- YGa2 [P6/mmm], Sn atom occupying a Ga lattice site (Sn_Ga), dopant: Sn, 6.25%: DFT (PBE) density of states within about 0.4 eV of the Fermi energy 0.425 states/eV per atom
- CdI2-type H2ZnO2, 2D sheet, 2 monolayers: PBE+D3(BJ) EA 1.54 eV
- Ga6TeSe5 [Cm], 2D sheet, 1-layer-thick film: GLLB-SC calculated Eg 2.88 eV
- hexagonal rhenium diboride [P63/mmc], neutral vacancy on the B sublattice (V_B), rhenium-rich, 54 atoms/cell: DFT (PBEsol) E_f 2.65 eV
- auricupride (AuCu3), (111) facet, 8.6 Å thick film: DFT (PBE) density of states within about 0.2 eV of the Fermi energy 0.303 states/eV per atom
- GaAl3N3P [P3m1]: DFT (PBE) density of states within about 0.2 eV of the Fermi energy 0.062 states/eV per atom, isotropic shear modulus μ (Hill approximation) 79.01 GPa, isotropic Young's modulus in the Voigt–Reuss–Hill (VRH) scheme 200.3 GPa, elastic modulus C11 255.6 GPa, elastic modulus C12 87.38 GPa, elastic modulus C13 85.43 GPa
- ordered AlP0.25As0.5Sb0.25 [P3m1], neutral vacancy on the Al sublattice (V_Al) (next to 4 As), 32 atoms/cell: TPSS maximum spin magnetic moment on a single atom 0.232 μ_B
- AuGa2, (111) thin film, with a thickness of about 14 Å: DFT (PBEsol) unit-cell parameter a 4.303 Å, avg. NN distance rNN 2.623 Å, thickness d from the bottommost to the topmost atom 12.15 Å